At the WC level, cubic Zr$_{4}$CN$_{3}$ (#221) (remark: doubtful) shows an electronic density of states near the Fermi level (within about 0.4 eV) of 0.294 states/eV per atom.
According to AM05, a H substitutional on O (H$_{O}$) (next to 1 Ru and 1 Ti) in tetragonal Ba$_{2}$TiRuO$_{6}$ (#123) (16.7% H doping) has an electronic density of states near the Fermi level (within about 0.4 eV) of 0.296 states/eV per atom, a spin polarisation of the electronic states near the Fermi level of -3.70 %, a total spin magnetic moment of the cell of 0.197 Bohr magnetons and a highest spin magnetic moment among all atomic sites of 0.076 Bohr magnetons.
At the PBEsol level, tetragonal Li$_{3}$Si$_{2}$ (#127) (remark: doubtful) shows an electronic density of states near the Fermi level (within about 0.4 eV) of 0.169 states/eV per atom.
According to r2SCAN, filled skutterudite LaFe$_{4}$P$_{12}$ has an electronic density of states near the Fermi level (within about 0.4 eV) of 0.294 states/eV per atom.
According to optB88-vdW+U, cubic SmAgCu$_{4}$ (#216) (remark: not the ground state; doubtful) has an electronic density of states near the Fermi level (within about 0.4 eV) of 1.026 states/eV per atom and a spin polarisation of the electronic states near the Fermi level of 55.43 %.
According to GFN1-xTB (tight binding), a neutral S monovacancy (V$_{S}$) (site 6 of 7) in trigonal WNb$_{3}$S$_{7}$Se (#156) (calculated in a cell of 36 atoms) has an electronic density of states near the Fermi level (within about 0.4 eV) of 0.796 states/eV per atom.
According to revPBE, Rb2CrF6 (Fm-3m) (remark: doubtful) has an electronic density of states near the Fermi level (within about 0.4 eV) of 0.426 states/eV per atom and a spin polarisation of the electronic states near the Fermi level of 100 %.
At the PBEsol level, trigonal ordered Sn$_{0.5}$Ge$_{0.25}$Si$_{0.25}$ (#156) (remark: doubtful) shows an electronic density of states near the Fermi level (within about 0.4 eV) of 0.149 states/eV per atom.